YbCmV2O8 in I-4m2
functional: DFT-r2SCAN
n-type DOS effective mass: 27 m₀
CB effective density of states at room temperature: 3.6e+21 cm⁻³
spacing of the two lowest conduction bands in the spin channel of the CBM: 2.23 eV
absolute energy difference between the majority- and minority-spin conduction band edges: 2.34 eV
hole effective mass mh*: 11 m₀
m*_DOS,h: 10 m₀

HgMgO7P2 in P-1
functional: DFT-r2SCAN
n-type DOS effective mass: 0.63 m₀
CB effective density of states at room temperature: 1.3e+19 cm⁻³
energy difference between the first and second conduction bands: 1.29 eV
hole effective mass mh*: 3.6 m₀
m*_DOS,h: 5.6 m₀
Nv at room temperature: 3.3e+20 cm⁻³

MnV4Se8 in F-43m
functional: DFT-r2SCAN
n-type DOS effective mass: 12 m₀
CB effective density of states at room temperature: 1e+21 cm⁻³
spacing of the two lowest conduction bands in the spin channel of the CBM: 0.00 eV
absolute energy difference between the majority- and minority-spin conduction band edges: 0.30 eV
hole effective mass mh*: 1.8 m₀
m*_DOS,h: 2.5 m₀

C9H6BrNO in P21/c
functional: r2SCAN+rVV10
n-type DOS effective mass: 11 m₀
CB effective density of states at room temperature: 9.2e+20 cm⁻³
energy difference between the first and second conduction bands: 0.00 eV
hole effective mass mh*: 13 m₀
m*_DOS,h: 17 m₀
Nv at room temperature: 1.7e+21 cm⁻³

CsZnCrTe3 in P21/m
functional: r2SCAN+rVV10
n-type DOS effective mass: 0.39 m₀
CB effective density of states at room temperature: 6.1e+18 cm⁻³
spacing of the two lowest conduction bands in the spin channel of the CBM: 0.34 eV
absolute energy difference between the majority- and minority-spin conduction band edges: 0.99 eV
hole effective mass mh*: 0.71 m₀
m*_DOS,h: 0.68 m₀

BaK2Te4Th in P2/m
functional: r2SCAN+rVV10
n-type DOS effective mass: 0.94 m₀
CB effective density of states at room temperature: 2.3e+19 cm⁻³
energy difference between the first and second conduction bands: 0.73 eV
hole effective mass mh*: 0.82 m₀
m*_DOS,h: 1.0 m₀
Nv at room temperature: 2.7e+19 cm⁻³

Cl8Ga2InRb in P-3
functional: r2SCAN+rVV10
n-type DOS effective mass: 0.56 m₀
CB effective density of states at room temperature: 1e+19 cm⁻³
energy difference between the first and second conduction bands: 0.65 eV
hole effective mass mh*: 3.4 m₀
m*_DOS,h: 7.0 m₀
Nv at room temperature: 4.6e+20 cm⁻³

CsHP in P1
functional: r2SCAN+rVV10
n-type DOS effective mass: 0.88 m₀
CB effective density of states at room temperature: 2.1e+19 cm⁻³
energy difference between the first and second conduction bands: 0.75 eV
hole effective mass mh*: 3.4 m₀
m*_DOS,h: 4.1 m₀
Nv at room temperature: 2.1e+20 cm⁻³

I6KNa2Np in R3
functional: r2SCAN+rVV10
n-type DOS effective mass: 19 m₀
CB effective density of states at room temperature: 2.1e+21 cm⁻³
spacing of the two lowest conduction bands in the spin channel of the CBM: 0.06 eV
absolute energy difference between the majority- and minority-spin conduction band edges: 0.81 eV
hole effective mass mh*: 11 m₀
m*_DOS,h: 4.9 m₀

CKO3Rb in C2/c
functional: DFT-r2SCAN
n-type DOS effective mass: 0.55 m₀
CB effective density of states at room temperature: 1e+19 cm⁻³
energy difference between the first and second conduction bands: 1.38 eV
hole effective mass mh*: 7.1 m₀
m*_DOS,h: 9.6 m₀
Nv at room temperature: 7.5e+20 cm⁻³

N4OsSr2 in P21/m
functional: DFT-r2SCAN
n-type DOS effective mass: 1.3 m₀
CB effective density of states at room temperature: 3.9e+19 cm⁻³
energy difference between the first and second conduction bands: 0.71 eV
hole effective mass mh*: 3.4 m₀
m*_DOS,h: 5.6 m₀
Nv at room temperature: 3.3e+20 cm⁻³

GeLi2S4Zn in Pc
functional: DFT-r2SCAN
n-type DOS effective mass: 3.2 m₀
CB effective density of states at room temperature: 1.4e+20 cm⁻³
energy difference between the first and second conduction bands: 0.00 eV
hole effective mass mh*: 1.3 m₀
m*_DOS,h: 1.6 m₀
Nv at room temperature: 5e+19 cm⁻³

CeYTe3 in Cmcm
functional: r2SCAN+rVV10
n-type DOS effective mass: 0.65 m₀
CB effective density of states at room temperature: 1.3e+19 cm⁻³
spacing of the two lowest conduction bands in the spin channel of the CBM: 0.36 eV
hole effective mass mh*: 0.53 m₀
m*_DOS,h: 0.55 m₀
Nv at room temperature: 1e+19 cm⁻³

Nd2Se5Zr in Pnma
functional: DFT-r2SCAN
n-type DOS effective mass: 0.67 m₀
CB effective density of states at room temperature: 1.4e+19 cm⁻³
energy difference between the first and second conduction bands: 0.35 eV
hole effective mass mh*: 0.54 m₀
m*_DOS,h: 0.53 m₀
Nv at room temperature: 9.6e+18 cm⁻³

AlSe in P63/mmc
functional: r2SCAN+rVV10
n-type DOS effective mass: 1.2 m₀
CB effective density of states at room temperature: 3.4e+19 cm⁻³
energy difference between the first and second conduction bands: 0.33 eV
hole effective mass mh*: 0.55 m₀
m*_DOS,h: 1.5 m₀
Nv at room temperature: 4.6e+19 cm⁻³

TiSb3(PO4)6 in R3
functional: r2SCAN+U
n-type DOS effective mass: 2.8 m₀
CB effective density of states at room temperature: 1.2e+20 cm⁻³
spacing of the two lowest conduction bands in the spin channel of the CBM: 0.16 eV
hole effective mass mh*: 7.0 m₀
m*_DOS,h: 5.6 m₀
Nv at room temperature: 3.3e+20 cm⁻³

Ce2K3N6Np in C2/m
functional: DFT-r2SCAN
n-type DOS effective mass: 15 m₀
CB effective density of states at room temperature: 1.5e+21 cm⁻³
energy difference between the first and second conduction bands: 0.39 eV
hole effective mass mh*: 2.2 m₀
m*_DOS,h: 4.8 m₀
Nv at room temperature: 2.6e+20 cm⁻³

Ba5Cd2O2Sb4 in C2/m
functional: r2SCAN+rVV10
n-type DOS effective mass: 0.62 m₀
CB effective density of states at room temperature: 1.2e+19 cm⁻³
energy difference between the first and second conduction bands: 0.84 eV
hole effective mass mh*: 0.33 m₀
m*_DOS,h: 0.58 m₀
Nv at room temperature: 1.1e+19 cm⁻³

AmO7Ta2 in C2/m
functional: DFT-r2SCAN
n-type DOS effective mass: 7.4 m₀
CB effective density of states at room temperature: 5e+20 cm⁻³
spacing of the two lowest conduction bands in the spin channel of the CBM: 0.01 eV
absolute energy difference between the majority- and minority-spin conduction band edges: 2.17 eV
hole effective mass mh*: 9.4 m₀
m*_DOS,h: 4.9 m₀

Ag2F11Sr in I4/mcm
functional: DFT-r2SCAN
n-type DOS effective mass: 2.8 m₀
CB effective density of states at room temperature: 1.2e+20 cm⁻³
spacing of the two lowest conduction bands in the spin channel of the CBM: 0.00 eV
hole effective mass mh*: 1.7 m₀
m*_DOS,h: 11 m₀
Nv at room temperature: 8.8e+20 cm⁻³

CuNd3S7Si in P63
functional: DFT-r2SCAN
n-type DOS effective mass: 1.3 m₀
CB effective density of states at room temperature: 3.6e+19 cm⁻³
energy difference between the first and second conduction bands: 0.57 eV
hole effective mass mh*: 2.1 m₀
m*_DOS,h: 3.2 m₀
Nv at room temperature: 1.4e+20 cm⁻³

C11H9Cl2NO5 in P-1
functional: r2SCAN+rVV10
n-type DOS effective mass: 11 m₀
CB effective density of states at room temperature: 9.5e+20 cm⁻³
energy difference between the first and second conduction bands: 0.23 eV
hole effective mass mh*: 17 m₀
m*_DOS,h: 11 m₀
Nv at room temperature: 9.8e+20 cm⁻³

Li2FeWO6 in P1
functional: r2SCAN+U
n-type DOS effective mass: 3.1 m₀
CB effective density of states at room temperature: 1.4e+20 cm⁻³
spacing of the two lowest conduction bands in the spin channel of the CBM: 1.50 eV
hole effective mass mh*: 2.7 m₀
m*_DOS,h: 3.2 m₀
Nv at room temperature: 1.5e+20 cm⁻³

AgC2N5 in P21/c
functional: DFT-r2SCAN
n-type DOS effective mass: 12 m₀
CB effective density of states at room temperature: 1.1e+21 cm⁻³
energy difference between the first and second conduction bands: 0.00 eV
hole effective mass mh*: 6.9 m₀
m*_DOS,h: 15 m₀
Nv at room temperature: 1.4e+21 cm⁻³

AgAu2CsSe2 in C2/m
functional: r2SCAN+rVV10
n-type DOS effective mass: 0.50 m₀
CB effective density of states at room temperature: 8.7e+18 cm⁻³
energy difference between the first and second conduction bands: 0.35 eV
hole effective mass mh*: 0.49 m₀
m*_DOS,h: 0.48 m₀
Nv at room temperature: 8.4e+18 cm⁻³

IrMgO6Sm2 in P21/c
functional: DFT-r2SCAN
n-type DOS effective mass: 10 m₀
CB effective density of states at room temperature: 8.1e+20 cm⁻³
spacing of the two lowest conduction bands in the spin channel of the CBM: 0.00 eV
hole effective mass mh*: 5.2 m₀
m*_DOS,h: 10 m₀
Nv at room temperature: 8.3e+20 cm⁻³

C11H5N3O4 in P-1
functional: r2SCAN+rVV10
n-type DOS effective mass: 5.6 m₀
CB effective density of states at room temperature: 3.3e+20 cm⁻³
energy difference between the first and second conduction bands: 0.12 eV
hole effective mass mh*: 10 m₀
m*_DOS,h: 11 m₀
Nv at room temperature: 9.2e+20 cm⁻³

PrPS4 in I41/acd
functional: DFT-r2SCAN
n-type DOS effective mass: 4.5 m₀
CB effective density of states at room temperature: 2.4e+20 cm⁻³
energy difference between the first and second conduction bands: 0.00 eV
hole effective mass mh*: 2.3 m₀
m*_DOS,h: 3.7 m₀
Nv at room temperature: 1.8e+20 cm⁻³

Cl2F2InK in P4/mmm
functional: DFT-r2SCAN
n-type DOS effective mass: 0.44 m₀
CB effective density of states at room temperature: 7.2e+18 cm⁻³
energy difference between the first and second conduction bands: 2.90 eV
hole effective mass mh*: 1.2 m₀
m*_DOS,h: 1.6 m₀
Nv at room temperature: 4.9e+19 cm⁻³

La3ScTe6 in Pnnm
functional: r2SCAN+rVV10
n-type DOS effective mass: 0.41 m₀
CB effective density of states at room temperature: 6.7e+18 cm⁻³
energy difference between the first and second conduction bands: 0.19 eV
hole effective mass mh*: 0.38 m₀
m*_DOS,h: 0.44 m₀
Nv at room temperature: 7.4e+18 cm⁻³

Ca2NpO5 in C2/c
functional: DFT-r2SCAN
n-type DOS effective mass: 6.5 m₀
CB effective density of states at room temperature: 4.1e+20 cm⁻³
spacing of the two lowest conduction bands in the spin channel of the CBM: 0.02 eV
absolute energy difference between the majority- and minority-spin conduction band edges: 0.14 eV
m*_DOS,h: 31 m₀
Nv at room temperature: 4.4e+21 cm⁻³

CsMn3O6 in C2/m
functional: r2SCAN+U
n-type DOS effective mass: 6.9 m₀
CB effective density of states at room temperature: 4.5e+20 cm⁻³
spacing of the two lowest conduction bands in the spin channel of the CBM: 0.10 eV
hole effective mass mh*: 7.3 m₀
m*_DOS,h: 10 m₀
Nv at room temperature: 8.1e+20 cm⁻³